titanium monoaluminide (P4/mmm), L1₀, compressive loading along [100], remaining stress components relaxed to zero by r²SCAN (remark: run without spin, though a magnetic state lies lower at the highest stress) → bond distance r_Ti–Al (bond stretched most by the load, compressive strain 0%) 2.842 Å, bond distance r_Ti–Al (bond stretched most by the load, compressive strain 0.8%) 2.849 Å, bond distance r_Ti–Al (bond stretched most by the load, compressive strain 2%) 2.861 Å, bond distance r_Ti–Al (bond stretched most by the load, compressive strain 4%) 2.884 Å, bond distance r_Ti–Al (bond stretched most by the load, compressive strain 6%) 2.907 Å, bond distance r_Ti–Al (bond stretched most by the load, compressive strain 8%) 2.932 Å